Calculated properties

Task: estimate the DFT (PBEsol) result for a cluster of 4 Sb atoms on adsorbate-free tetragonal W₂N(001) isostructural with β-Mo₂N (lowest-energy structure lying parallel to the surface) (remark: the surface is metastable, as it has a lower form).
Answer: closest Sb···Sb contact within the cluster 2.79 Å, shortest distance to a surface W atom 2.78 Å, net Bader charge of the cluster -0.73 e, net Hirshfeld spin moment of the cluster 0.0 μ_B and binding energy of the cluster to the surface, relative to the free cluster in the same frozen geometry (positive if bound) 14.08 eV

Task: estimate the r2SCAN+rVV10 result for cluster of 4 Sb atoms on Si(111) terminated by a single H on each top Si atom (lowest-energy structure lying parallel to the surface) (remark: the flat form isn't level).
Answer: closest Sb···Sb contact within the cluster 2.77 Å, shortest distance to a surface H atom 3.07 Å, net Bader charge of the cluster 0.07 e, net Hirshfeld spin moment of the cluster 0.0 μ_B and binding energy of the cluster to the surface, relative to the free cluster in the same frozen geometry (positive if bound) 0.43 eV

Q: What does r2SCAN+rVV10 give for a 2-atom Sb cluster on α-cristobalite SiO2(101) with 4.9 F per nm² (lowest heaped or upright form)?
A: The closest Sb···Sb contact within the cluster is 2.47 Å, the shortest distance to a surface F atom is 3.63 Å, the net Bader charge of the cluster is 0.05 e, the net Hirshfeld spin moment of the cluster is 0.0 μ_B and the binding energy of the cluster to the surface, relative to the free cluster in the same frozen geometry (positive if bound) is 0.21 eV.

Q: What does r2SCAN+rVV10 give for Sb2 cluster adsorbed on clean alpha-Al₂O₃(0001) (most favorable stacked or standing-up configuration) (remark: the heaped form may be barely stable, or a saddle)?
A: The closest Sb···Sb contact within the cluster is 2.46 Å, the shortest distance to a surface Al atom is 2.88 Å, the net Bader charge of the cluster is 0.03 e, the net Hirshfeld spin moment of the cluster is 0.0 μ_B and the binding energy of the cluster to the surface, relative to the free cluster in the same frozen geometry (positive if bound) is 0.48 eV.